First-principles data

We ran MACE-MPA-0 (machine-learned potential) on ScPdGe in P-62m and found that its cell volume per atom is 17.3 Å^3/atom.
We ran r2SCAN on AgCoPd2As2 in P-4m2 (with the lattice vectors of RhCoPd2As2) and found that its average DOS within approximately ±0.2 eV of the Fermi level is 0.431 states/eV per atom, its spin polarisation in the vicinity of the Fermi level is 24.60 % and its largest atomic spin magnetic moment is 1.466 Bohr magnetons.
We ran GW (G₀W₀@r2SCAN) on RbMgAsBr3Cl3 in P1 and found that its calculated energy band gap is 5.21 eV.
We ran PBEsol+SOC on Mn2FeGe in F-43m (remark: doubtful) and found that its magnetization M is 0.50 μB/atom.